Computed values

formula & system & functional & remark & passivation reaction energy (negative if exothermic) exchanging atoms with orthorhombic S8 and H2 molecules (Fermi level at mid-gap of Al0.25Ga0.75N) [eV] & reaction energy of passivation by H$_2$S with 1/2 H$_2$ released (negative if exothermic), E$_F$ at mid-gap of Al$_{0.25}$Ga$_{0.75}$N [eV] \\
\hline
Ga dangling bond (backed by three N) with added SH near the interface of Al2O3 on Al0.25Ga0.75N(0001) & interface 1 (Al$_2$O$_3$ on Ga-polar Al$_{0.25}$Ga$_{0.75}$N(0001)), 0.8 Å into the Al$_{0.25}$Ga$_{0.75}$N & HSE06 & one site in one model; the site was built around H, so may be tight; a lower structure may be missing; its depth differs with its charge; not checked against measurements & 0.82 & 1.25 \\